DFT results

With r2SCAN+rVV10, we obtain for Ni3V2O8 [R-3m] a volumetric mass density of 4.99 g/cc and a cohesive energy per atom of 5.63 eV atom⁻¹. As measured, Ni3V2O8 (Cmce) has a density of 4.86 g/cm³ (powder, X-ray density, X-ray and neutron diffraction).